Relaxed structures from a DFT study of interstitial Ag in Al2O3 (R-3c)

They can include metastable forms and reference structures, such as a clean host or a free molecule. Learned potentials proposed many of the starting structures, and made any amorphous part.

A periodic cell (AgAl76O114, charge +2, net moment 1 μB), relaxed in DD-r2SCAN (32.2% exact exchange):
191
Lattice="4.7188 10.8976 -4.2966 7.0782 -9.5354 -4.2966 -11.797 -1.3622 -4.2966" pbc="T T T"
O -0.724 -1.47 -11.819
O 1.632 0.076 -11.807
O -0.946 1.327 -11.801
Al -0.014 -0.017 -10.959
Al 0.013 -2.708 -10.523
Al 2.338 1.307 -10.456
Al -2.371 1.359 -10.499
O -1.518 -5.257 -9.837
O -3.781 -4.092 -9.662
O 0.945 -4.052 -9.682
O -1.634 -2.801 -9.675
O 3.093 -2.833 -9.663
O -3.998 -1.252 -9.668
O 0.723 -1.255 -9.664
O 5.442 -1.251 -9.667
O -1.45 0.006 -9.662
O 3.276 -0.017 -9.66
O -3.998 1.25 -9.668
O 5.436 1.251 -9.676
O -1.635 2.836 -9.676
O -3.804 4.086 -9.668
O -1.649 5.338 -9.667
O 0.71 1.229 -9.624
O 3.063 2.784 -9.568
O 0.884 4.113 -9.58
Al 0.089 -5.387 -8.877
Al -4.805 -5.379 -8.84
Al 2.358 -1.373 -8.823
Al 7.076 -1.352 -8.837
Al -2.364 -1.324 -8.834
Al -4.711 2.724 -8.835
Al -0.028 2.705 -8.8
Al 4.74 2.707 -8.806
Al -2.363 6.813 -8.827
Ag -2.36 -6.811 -8.593
Al 2.388 -4.072 -8.353
Al -2.345 -3.974 -8.373
Al -4.716 -0.003 -8.359
Al 9.438 0.01 -8.363
Al -2.368 4.087 -8.351
Al -4.715 8.134 -8.352
Al -4.808 -8.236 -8.309
Al 0.001 -0.009 -8.34
Al 4.72 -0.01 -8.349
Al 2.359 4.083 -8.172
O -7.789 5.581 -7.562
O -0.939 -9.53 -7.524
O -5.415 -6.688 -7.525
O 1.443 -5.451 -7.531
O -5.45 -4.192 -7.519
O -0.726 -4.23 -7.544
O 4.002 -4.198 -7.517
O -3.091 -2.588 -7.519
O 1.636 -2.622 -7.517
O 6.36 -2.614 -7.51
O -5.636 -1.359 -7.516
O -0.916 -1.37 -7.518
O 3.803 -1.367 -7.514
O 8.52 -1.346 -7.526
O -3.084 -0.105 -7.519
O 1.638 -0.123 -7.512
O 6.354 -0.112 -7.519
O -5.43 1.472 -7.519
O -0.732 1.465 -7.506
O 4.009 1.461 -7.51
O 8.703 1.47 -7.523
O -3.275 2.725 -7.518
O 1.433 2.709 -7.479
O 6.17 2.723 -7.518
O -5.444 3.975 -7.51
O -0.739 3.968 -7.513
O 4.012 3.974 -7.486
O 8.719 3.979 -7.524
O -3.082 5.56 -7.518
O 1.629 5.572 -7.488
O -5.629 6.804 -7.524
O -0.919 6.811 -7.524
O -3.081 8.063 -7.518
O -0.68 -6.785 -7.423
O -3.247 -5.369 -7.446
O -3.202 -8.366 -7.349
Al -7.087 -6.812 -6.678
Al 2.37 -6.812 -6.676
Al -4.722 -2.712 -6.676
Al 0.003 -2.724 -6.682
Al 4.716 -2.719 -6.684
Al 9.458 -2.67 -6.73
Al -7.043 1.345 -6.717
Al 2.368 1.335 -6.682
Al -2.369 1.36 -6.679
Al 7.079 1.357 -6.684
Al -4.708 5.451 -6.686
Al -0.027 5.452 -6.689
Al 4.737 5.47 -6.693
Al -2.358 9.527 -6.676
Al -2.376 -6.862 -6.31
Al 2.361 -9.542 -6.205
Al -4.755 -5.432 -6.173
Al 0.023 -5.437 -6.186
Al 4.708 -5.449 -6.213
Al -7.076 -1.376 -6.214
Al -2.354 -1.358 -6.205
Al 2.356 -1.368 -6.202
Al 7.076 -1.355 -6.213
Al -4.711 2.724 -6.211
Al -0.02 2.703 -6.197
Al 4.744 2.72 -6.201
Al -2.361 6.816 -6.205
Al 2.349 6.838 -6.207
Al 7.086 6.812 -6.21
O 7.757 -5.475 -5.466
O 3.075 -8.062 -5.372
O 0.909 -6.815 -5.365
O 5.634 -6.81 -5.358
O 3.076 -5.559 -5.376
O -8.714 -3.982 -5.37
O -3.995 -3.98 -5.366
O 0.724 -3.974 -5.377
O 5.412 -3.97 -5.375
O -6.162 -2.728 -5.373
O -1.445 -2.735 -5.385
O 3.267 -2.722 -5.367
O -8.707 -1.499 -5.371
O -3.991 -1.48 -5.372
O 0.721 -1.476 -5.368
O 5.445 -1.476 -5.365
O -6.348 0.105 -5.37
O -1.64 0.11 -5.367
O 3.083 0.104 -5.366
O -8.551 1.282 -5.443
O -3.809 1.362 -5.37
O 0.913 1.351 -5.364
O 5.637 1.361 -5.365
O -6.383 2.601 -5.364
O -1.643 2.609 -5.361
O 3.088 2.6 -5.401
O -4.001 4.193 -5.366
O 0.705 4.199 -5.404
O 5.456 4.205 -5.376
O -1.452 5.449 -5.371
O 3.285 5.463 -5.41
O 0.709 6.711 -5.38
O 5.45 6.707 -5.383
O 3.08 8.295 -5.377
O 0.915 9.539 -5.375
O -1.613 -5.573 -5.305
Al 2.359 4.09 -4.717
Al 4.689 -8.188 -4.536
Al -2.359 -4.07 -4.52
Al 2.359 -4.086 -4.535
Al -9.453 -0.113 -4.516
Al -4.687 -0.017 -4.538
Al -0.004 -0.007 -4.534
Al 4.723 -0.001 -4.538
Al -2.363 4.082 -4.537
Al 4.717 8.181 -4.549
Al 2.362 -6.807 -4.056
Al -4.724 -2.724 -4.054
Al 0.003 -2.718 -4.058
Al 4.686 -2.708 -4.055
Al 2.358 1.345 -4.073
Al -2.36 1.361 -4.058
Al -0.022 5.465 -4.083
Al 4.746 5.468 -4.089
Al -6.993 1.292 -4.049
O 1.612 2.848 -3.288
O 3.833 4.06 -3.309
O 1.654 5.389 -3.321
O 1.642 -5.334 -3.231
O -0.914 -4.076 -3.228
O 3.808 -4.087 -3.223
O -3.084 -2.829 -3.227
O 1.638 -2.835 -3.225
O -5.447 -1.248 -3.227
O -0.722 -1.249 -3.224
O 3.99 -1.245 -3.22
O -3.268 -0.003 -3.226
O 1.444 0.01 -3.208
O -5.413 1.245 -3.218
O -0.725 1.249 -3.215
O 3.993 1.255 -3.227
O -3.077 2.834 -3.216
O -0.91 4.09 -3.227
Al -2.357 -1.357 -2.391
Al 2.353 -1.367 -2.387
Al -0.024 2.712 -2.406
Al 2.375 4.137 -2.283
Al -0.004 -0.001 -1.911
O 0.915 -1.355 -1.075
O -1.637 -0.103 -1.075
O 0.724 1.505 -1.049

A periodic cell (AgAl76O114, charge +1), relaxed in DD-r2SCAN (32.2% exact exchange):
191
Lattice="4.7188 10.8976 -4.2966 7.0782 -9.5354 -4.2966 -11.797 -1.3622 -4.2966" pbc="T T T"
O -0.733 -1.479 -11.818
O 1.604 0.095 -11.815
O -0.919 1.363 -11.817
Al -0.033 -0.015 -10.983
Al -0.002 -2.721 -10.505
Al 2.281 1.32 -10.493
Al -2.359 1.366 -10.503
O -1.647 -5.318 -9.699
O -3.808 -4.082 -9.666
O 0.915 -4.08 -9.667
O -1.636 -2.829 -9.667
O 3.079 -2.839 -9.665
O -3.992 -1.255 -9.663
O 0.721 -1.25 -9.668
O 5.438 -1.288 -9.668
O -1.457 -0.005 -9.674
O 3.289 0.01 -9.678
O -3.987 1.247 -9.665
O 0.682 1.245 -9.664
O -1.641 2.838 -9.668
O -3.8 4.088 -9.668
O 0.884 4.107 -9.668
O -1.648 5.344 -9.665
O 5.559 1.159 -9.525
O 2.942 2.778 -9.525
Al -0.019 -5.414 -8.856
Al -4.718 -5.442 -8.828
Al -2.357 -1.361 -8.831
Al 2.357 -1.364 -8.832
Al 7.082 -1.38 -8.823
Al -4.697 2.729 -8.835
Al -0.018 2.729 -8.823
Al -2.366 6.808 -8.828
Al 4.719 2.724 -8.505
Al -4.722 -8.173 -8.354
Al -2.365 -4.07 -8.363
Al 2.361 -4.085 -8.354
Al -4.704 -0.017 -8.351
Al -0.006 0.004 -8.357
Al 9.436 -0.007 -8.357
Al -2.36 4.089 -8.355
Al -4.732 8.16 -8.363
Al 4.736 -0.035 -8.33
Al 2.32 4.088 -8.33
O -0.935 -9.685 -7.661
O -0.841 -6.608 -7.661
O -5.428 1.474 -7.55
O -3.066 -8.293 -7.508
O -5.441 -6.699 -7.518
O 1.429 -5.459 -7.508
O -3.299 -5.417 -7.522
O -5.452 -4.19 -7.511
O -0.72 -4.162 -7.518
O 3.997 -4.199 -7.518
O -3.082 -2.609 -7.517
O 1.639 -2.61 -7.521
O 6.354 -2.62 -7.519
O -5.632 -1.373 -7.521
O -0.915 -1.351 -7.521
O 3.803 -1.369 -7.519
O 8.526 -1.368 -7.52
O -3.079 -0.114 -7.518
O 1.64 -0.105 -7.53
O 6.365 -0.131 -7.487
O -0.729 1.472 -7.52
O 8.708 1.473 -7.53
O -3.269 2.727 -7.523
O 1.422 2.726 -7.486
O -5.433 3.982 -7.521
O -0.728 3.98 -7.519
O 8.721 3.978 -7.519
O -3.084 5.547 -7.511
O -7.8 5.564 -7.518
O 1.631 5.563 -7.519
O -5.638 6.809 -7.517
O -0.917 6.81 -7.518
O -3.097 8.025 -7.522
O 4.011 1.444 -7.441
O 6.181 2.752 -7.441
O 3.963 3.977 -7.441
Al -7.079 1.362 -6.836
Al -7.076 -6.808 -6.681
Al -2.436 -6.765 -6.693
Al 2.437 -6.769 -6.693
Al -4.716 -2.723 -6.683
Al 0.004 -2.689 -6.686
Al 4.72 -2.728 -6.681
Al 9.436 -2.719 -6.688
Al 7.094 1.349 -6.664
Al -2.355 1.36 -6.688
Al 2.339 1.354 -6.665
Al -0.005 5.449 -6.68
Al -4.722 5.451 -6.683
Al 4.722 5.47 -6.665
Al -2.362 9.446 -6.693
Ag -0.002 -8.174 -6.445
Al 2.434 -9.582 -6.196
Al -4.748 -5.428 -6.203
Al 0.002 -5.36 -6.196
Al 4.751 -5.435 -6.203
Al -7.082 -1.383 -6.225
Al -2.356 -1.363 -6.209
Al 2.362 -1.365 -6.207
Al 7.079 -1.368 -6.202
Al -9.455 2.738 -6.225
Al -4.699 2.732 -6.225
Al -0.006 2.726 -6.201
Al -2.364 6.775 -6.203
Al 2.355 6.809 -6.207
Al 7.082 6.814 -6.202
Al 4.718 2.724 -6.054
O 3.065 -8.054 -5.381
O 5.637 -6.812 -5.369
O -1.637 -5.579 -5.381
O 7.807 -5.56 -5.359
O 3.114 -5.544 -5.371
O -8.718 -3.982 -5.369
O -3.998 -3.972 -5.369
O 5.451 -3.97 -5.368
O 0.737 -3.939 -5.367
O -6.167 -2.719 -5.359
O -1.444 -2.724 -5.371
O 3.278 -2.723 -5.372
O -8.729 -1.492 -5.403
O -3.991 -1.477 -5.37
O 0.724 -1.461 -5.378
O 5.44 -1.478 -5.371
O -6.323 0.11 -5.448
O -1.632 0.106 -5.37
O 3.073 0.104 -5.369
O -8.541 1.334 -5.448
O -3.783 1.36 -5.403
O 0.908 1.36 -5.366
O -6.372 2.642 -5.448
O -1.631 2.614 -5.369
O -4 4.191 -5.359
O 0.718 4.2 -5.371
O -1.445 5.437 -5.368
O 3.272 5.459 -5.369
O 0.722 6.695 -5.372
O 5.442 6.706 -5.366
O 3.091 8.276 -5.378
O 0.939 9.504 -5.367
O 5.641 1.351 -5.339
O 3.068 2.612 -5.339
O 5.446 4.21 -5.339
O 0.935 -6.663 -5.229
Al -9.459 -0.033 -4.56
Al -4.68 -0.002 -4.559
Al 4.721 -8.174 -4.535
Al -2.361 -4.084 -4.535
Al 2.371 -4.074 -4.526
Al -0.001 -0.003 -4.534
Al 4.711 -0.022 -4.538
Al -2.355 4.082 -4.532
Al 2.343 4.103 -4.538
Al 4.716 8.175 -4.534
Al -7.078 1.362 -4.385
Al -4.718 -2.727 -4.057
Al 0.006 -2.722 -4.061
Al 4.721 -2.726 -4.059
Al -2.343 1.358 -4.066
Al 2.337 1.357 -4.055
Al -0.003 5.447 -4.059
Al 4.725 5.47 -4.055
Al 2.38 -6.778 -4.033
O -5.303 1.308 -3.364
O 3.99 1.239 -3.253
O 3.796 4.098 -3.253
O 1.649 -5.32 -3.19
O -0.912 -4.093 -3.234
O 3.81 -4.084 -3.222
O -3.081 -2.839 -3.224
O 1.639 -2.83 -3.223
O -0.713 -1.257 -3.225
O 3.995 -1.258 -3.227
O -5.442 -1.233 -3.211
O -3.245 -0.021 -3.221
O 1.44 -0.002 -3.221
O -0.719 1.248 -3.221
O -3.043 2.841 -3.225
O 1.627 2.839 -3.224
O -0.903 4.091 -3.215
O 1.631 5.342 -3.226
Al -2.331 -1.384 -2.39
Al 2.355 -1.366 -2.391
Al -0.001 2.721 -2.386
Al -0.003 -0.004 -1.912
O 0.908 -1.365 -1.074
O -1.638 -0.113 -1.075
O 0.716 1.47 -1.073

A periodic cell (AgAl76O114, charge +3, net moment 2 μB), relaxed in r2SCAN:
191
Lattice="4.7594 10.9914 -4.332 7.1392 -9.6175 -4.332 -11.8986 -1.3739 -4.332" pbc="T T T"
O -0.733 -1.492 -11.91
O 1.646 0.108 -11.912
O -0.944 1.349 -11.906
Al -0.014 -0.013 -11.06
Al 0.013 -2.735 -10.6
Al -2.389 1.376 -10.586
Al 2.39 1.319 -10.541
O -1.553 -5.392 -9.835
O 0.943 -4.097 -9.754
O -4.029 1.26 -9.751
O 5.48 1.263 -9.76
O -1.647 2.865 -9.76
O -3.804 -4.134 -9.734
O -1.647 -2.857 -9.748
O 3.114 -2.859 -9.741
O -4.026 -1.264 -9.748
O 0.732 -1.257 -9.749
O 5.488 -1.263 -9.747
O -1.453 0.008 -9.749
O 3.309 -0.018 -9.743
O 0.732 1.273 -9.747
O 3.091 2.818 -9.664
O -3.839 4.121 -9.747
O 0.894 4.157 -9.664
O -1.671 5.386 -9.743
Al -4.863 -5.41 -8.916
Al 0.126 -5.45 -8.916
Al 2.38 -1.383 -8.898
Al 7.135 -1.364 -8.913
Al -2.381 -1.331 -8.91
Al -4.75 2.746 -8.913
Al -0.028 2.736 -8.88
Al 4.783 2.73 -8.88
Al -2.388 6.873 -8.898
Ag -2.38 -6.87 -8.664
Al -4.886 -8.29 -8.412
Al 2.416 -4.1 -8.417
Al -2.357 -3.989 -8.412
Al -4.752 -0.004 -8.43
Al 0.004 -0.008 -8.414
Al 4.763 -0.01 -8.415
Al 9.518 0.008 -8.43
Al -2.391 4.123 -8.415
Al -4.759 8.2 -8.417
Al 2.379 4.121 -8.212
O -0.956 -9.606 -7.593
O -5.462 -6.735 -7.593
O 1.462 -5.499 -7.58
O -0.722 -4.269 -7.593
O -5.489 -4.228 -7.58
O 4.04 -4.234 -7.579
O -3.12 -2.605 -7.574
O 1.651 -2.642 -7.579
O 6.417 -2.637 -7.567
O -5.685 -1.368 -7.578
O -0.923 -1.384 -7.589
O 3.836 -1.377 -7.576
O 8.589 -1.356 -7.584
O -3.106 -0.107 -7.586
O 1.653 -0.119 -7.586
O 6.409 -0.111 -7.581
O -5.469 1.483 -7.584
O -0.732 1.478 -7.582
O 4.043 1.477 -7.578
O 8.784 1.485 -7.586
O -3.301 2.748 -7.581
O 6.224 2.748 -7.582
O -5.493 4.004 -7.567
O -0.743 4.003 -7.578
O 8.798 4.014 -7.589
O -7.872 5.596 -7.58
O -3.111 5.609 -7.576
O -5.687 6.861 -7.579
O -0.93 6.87 -7.586
O -3.114 8.133 -7.579
O -3.208 -8.348 -7.493
O -0.686 -6.848 -7.493
O -3.246 -5.414 -7.493
O 1.447 2.732 -7.545
O 4.049 4.008 -7.545
O 1.642 5.624 -7.545
Al 9.508 -2.693 -6.786
Al -7.087 1.355 -6.786
Al -7.155 -6.868 -6.733
Al 2.397 -6.875 -6.728
Al -4.765 -2.73 -6.728
Al 0.008 -2.736 -6.733
Al 4.757 -2.739 -6.742
Al 2.39 1.345 -6.745
Al -2.385 1.371 -6.744
Al 7.143 1.371 -6.744
Al -4.751 5.493 -6.742
Al -0.031 5.5 -6.745
Al 4.778 5.519 -6.745
Al -2.374 9.603 -6.733
Al 2.382 -9.627 -6.254
Al -2.38 -6.87 -6.33
Al 4.741 -5.491 -6.268
Al -7.135 -1.393 -6.268
Al -2.374 -1.368 -6.254
Al 2.38 -1.38 -6.251
Al 7.133 -1.36 -6.262
Al -4.745 2.746 -6.262
Al -0.02 2.724 -6.25
Al 4.789 2.742 -6.25
Al -2.385 6.872 -6.251
Al 2.369 6.898 -6.25
Al 7.143 6.872 -6.251
Al -4.813 -5.478 -6.209
Al 0.042 -5.459 -6.209
O 7.825 -5.518 -5.503
O -8.653 1.292 -5.503
O 3.116 2.619 -5.45
O 0.71 4.235 -5.45
O 3.312 5.511 -5.45
O 3.098 -8.132 -5.417
O 0.911 -6.872 -5.415
O 5.676 -6.868 -5.416
O 3.101 -5.607 -5.417
O -8.793 -4.016 -5.409
O -4.024 -4.019 -5.415
O 0.74 -3.995 -5.411
O 5.455 -4.004 -5.422
O -6.214 -2.754 -5.417
O -1.455 -2.755 -5.428
O 3.298 -2.743 -5.409
O -8.78 -1.517 -5.422
O -4.026 -1.495 -5.417
O 0.729 -1.485 -5.415
O 5.496 -1.491 -5.406
O -6.411 0.106 -5.416
O -1.654 0.11 -5.419
O 3.112 0.105 -5.413
O -3.842 1.37 -5.416
O 0.921 1.358 -5.417
O 5.688 1.372 -5.409
O -6.438 2.612 -5.402
O -1.656 2.63 -5.41
O -4.039 4.229 -5.406
O 5.502 4.24 -5.417
O -1.466 5.494 -5.413
O 0.715 6.766 -5.417
O 5.491 6.765 -5.413
O 3.105 8.362 -5.409
O 0.922 9.62 -5.419
O -1.607 -5.601 -5.332
Al 2.379 4.121 -4.783
Al 4.722 -8.266 -4.578
Al 2.386 -4.117 -4.566
Al -9.542 -0.133 -4.584
Al -4.722 -0.021 -4.578
Al -0.007 -0.009 -4.581
Al 4.768 -0.001 -4.581
Al -2.385 4.114 -4.581
Al 4.755 8.251 -4.581
Al -2.377 -4.093 -4.548
Al 2.384 -6.863 -4.082
Al -4.769 -2.748 -4.082
Al 0.006 -2.74 -4.083
Al 4.721 -2.727 -4.085
Al -7.036 1.287 -4.08
Al 2.376 1.344 -4.115
Al -2.387 1.369 -4.098
Al -0.024 5.513 -4.115
Al 4.786 5.507 -4.115
O 1.655 -5.379 -3.254
O -3.114 -2.854 -3.25
O -5.497 -1.258 -3.257
O -3.299 -0.005 -3.254
O -0.741 1.246 -3.252
O 1.606 2.853 -3.331
O 3.864 4.086 -3.331
O 1.667 5.425 -3.331
O -0.922 -4.107 -3.246
O 3.841 -4.119 -3.247
O 1.653 -2.859 -3.244
O -0.73 -1.263 -3.249
O 4.025 -1.254 -3.247
O 1.454 0.006 -3.235
O -5.456 1.256 -3.242
O 4.023 1.27 -3.248
O -3.102 2.859 -3.246
O -0.912 4.124 -3.248
Al -0.043 2.711 -2.454
Al -2.381 -1.369 -2.412
Al 2.373 -1.381 -2.41
Al 2.379 4.121 -2.334
Al -0.01 -0.012 -1.93
O 0.922 -1.365 -1.074
O -1.652 -0.107 -1.084
O 0.721 1.52 -1.07

A periodic cell (AgAl76O114, charge +2, net moment 1 μB), relaxed in r2SCAN:
191
Lattice="4.7594 10.9914 -4.332 7.1392 -9.6175 -4.332 -11.8986 -1.3739 -4.332" pbc="T T T"
O -0.731 -1.483 -11.916
O 1.646 0.075 -11.904
O -0.954 1.339 -11.898
Al -0.015 -0.017 -11.052
Al 0.014 -2.731 -10.607
Al -2.391 1.371 -10.584
Al 2.359 1.316 -10.54
O -1.529 -5.296 -9.915
O 0.953 -4.088 -9.761
O -1.647 -2.823 -9.755
O 5.483 1.262 -9.755
O -1.65 2.86 -9.755
O -3.815 -4.124 -9.743
O 3.12 -2.858 -9.741
O -4.033 -1.262 -9.748
O 0.729 -1.266 -9.743
O 5.489 -1.262 -9.746
O -1.462 0.007 -9.742
O 3.304 -0.017 -9.739
O 0.717 1.24 -9.703
O -4.032 1.261 -9.748
O -3.837 4.121 -9.747
O 0.892 4.147 -9.662
O -1.664 5.384 -9.745
O 3.091 2.807 -9.649
Al 0.09 -5.436 -8.951
Al -4.846 -5.422 -8.914
Al 2.378 -1.385 -8.897
Al 7.137 -1.364 -8.912
Al -2.385 -1.335 -8.909
Al -4.751 2.747 -8.91
Al -0.029 2.728 -8.876
Al 4.781 2.73 -8.881
Al -2.384 6.872 -8.901
Ag -2.38 -6.87 -8.664
Al -4.85 -8.304 -8.376
Al 2.409 -4.107 -8.419
Al -2.363 -4.008 -8.442
Al -4.757 -0.003 -8.426
Al 0.001 -0.009 -8.407
Al 4.76 -0.011 -8.415
Al 9.519 0.011 -8.43
Al -2.389 4.122 -8.417
Al -4.756 8.204 -8.418
Al 2.379 4.118 -8.237
O -0.946 -9.616 -7.584
O -5.464 -6.745 -7.586
O 1.458 -5.497 -7.592
O -0.73 -4.265 -7.605
O -5.501 -4.226 -7.58
O 4.038 -4.234 -7.578
O -3.117 -2.609 -7.581
O 1.65 -2.644 -7.579
O 6.414 -2.636 -7.572
O -5.685 -1.37 -7.578
O -0.923 -1.381 -7.579
O 3.836 -1.378 -7.575
O 8.593 -1.357 -7.589
O -3.11 -0.106 -7.581
O 1.652 -0.123 -7.573
O 6.409 -0.113 -7.581
O -5.476 1.485 -7.582
O -0.738 1.478 -7.568
O 4.043 1.474 -7.571
O 8.778 1.483 -7.586
O -3.303 2.748 -7.58
O 6.223 2.747 -7.581
O -5.491 4.009 -7.572
O -0.744 4.002 -7.575
O 8.793 4.013 -7.585
O -7.857 5.629 -7.624
O -3.108 5.608 -7.579
O 1.643 5.62 -7.55
O -5.678 6.862 -7.585
O -0.927 6.869 -7.586
O -3.108 8.131 -7.579
O -0.67 -6.845 -7.481
O -3.284 -5.401 -7.506
O 1.446 2.732 -7.541
O 4.047 4.008 -7.548
O -3.231 -8.444 -7.412
Al 9.538 -2.691 -6.787
Al -7.101 1.357 -6.774
Al -7.149 -6.87 -6.735
Al 2.39 -6.871 -6.734
Al -4.763 -2.735 -6.733
Al 0.004 -2.747 -6.739
Al 4.757 -2.742 -6.741
Al 2.389 1.346 -6.738
Al -2.389 1.372 -6.737
Al 7.14 1.369 -6.742
Al -4.749 5.498 -6.743
Al -0.027 5.499 -6.745
Al 4.778 5.517 -6.749
Al -2.378 9.608 -6.733
Al -2.396 -6.923 -6.364
Al 2.381 -9.624 -6.255
Al 4.748 -5.495 -6.261
Al -7.137 -1.388 -6.262
Al -2.373 -1.37 -6.255
Al 2.377 -1.379 -6.25
Al 7.136 -1.365 -6.262
Al -4.75 2.748 -6.26
Al -2.382 6.874 -6.253
Al 2.369 6.897 -6.257
Al 7.147 6.871 -6.258
Al -4.798 -5.48 -6.221
Al 0.025 -5.481 -6.235
Al -0.019 2.726 -6.246
Al 4.785 2.744 -6.25
O 7.808 -5.521 -5.514
O -8.616 1.279 -5.489
O 3.313 5.511 -5.455
O 3.101 -8.132 -5.417
O 0.916 -6.873 -5.41
O 5.68 -6.869 -5.403
O -1.627 -5.62 -5.352
O 3.102 -5.607 -5.42
O -8.79 -4.017 -5.414
O -4.029 -4.015 -5.411
O 0.731 -4.007 -5.421
O 5.458 -4.003 -5.419
O -6.215 -2.752 -5.417
O -1.457 -2.759 -5.429
O 3.295 -2.745 -5.41
O -8.782 -1.513 -5.414
O -4.025 -1.493 -5.417
O 0.727 -1.488 -5.412
O 5.491 -1.488 -5.41
O -6.399 0.104 -5.415
O -1.653 0.111 -5.412
O 3.109 0.106 -5.409
O -3.841 1.374 -5.415
O 0.921 1.363 -5.408
O 5.686 1.374 -5.409
O -6.435 2.622 -5.409
O -1.657 2.632 -5.405
O 3.115 2.623 -5.445
O -4.034 4.23 -5.41
O 0.711 4.235 -5.447
O 5.503 4.241 -5.42
O -1.464 5.496 -5.415
O 0.715 6.769 -5.424
O 5.496 6.765 -5.427
O 3.106 8.366 -5.422
O 0.922 9.621 -5.42
Al 2.38 4.125 -4.758
Al 4.729 -8.259 -4.576
Al -2.379 -4.106 -4.56
Al 2.38 -4.121 -4.573
Al -9.537 -0.114 -4.553
Al -4.726 -0.018 -4.577
Al -0.004 -0.007 -4.574
Al 4.764 0 -4.578
Al -2.383 4.117 -4.576
Al 4.757 8.252 -4.589
Al 2.382 -6.866 -4.087
Al -4.766 -2.748 -4.085
Al 0.003 -2.742 -4.089
Al 4.724 -2.731 -4.086
Al -7.053 1.3 -4.082
Al -2.381 1.373 -4.09
Al 2.378 1.357 -4.103
Al -0.023 5.513 -4.114
Al 4.787 5.515 -4.12
O 1.655 -5.38 -3.258
O -0.922 -4.112 -3.255
O -3.111 -2.855 -3.254
O 1.652 -2.859 -3.251
O -5.493 -1.26 -3.253
O -0.728 -1.26 -3.251
O -3.296 -0.003 -3.253
O 4.028 1.266 -3.252
O 1.626 2.872 -3.311
O -0.917 4.125 -3.253
O 3.867 4.096 -3.333
O 1.668 5.436 -3.346
O 3.84 -4.122 -3.249
O 4.024 -1.255 -3.246
O 1.456 0.01 -3.234
O -5.459 1.255 -3.245
O -0.732 1.259 -3.242
O -3.103 2.859 -3.243
Al -2.378 -1.369 -2.413
Al 2.372 -1.378 -2.408
Al -0.026 2.733 -2.428
Al 2.395 4.174 -2.299
Al -0.005 -0.002 -1.925
O 0.922 -1.368 -1.084
O -1.652 -0.105 -1.085
O 0.729 1.517 -1.058
